Computed values

crystal	method	Eb [meV/Å^2]	interlayer distance d [angstrom]	interface dipole [eV]
SiH on BiITe	r2SCAN+rVV10	7.68	2.87	-0.0257
MoSe₂/PtSTe bilayer	r2SCAN+rVV10	16.0	3.70	0.0708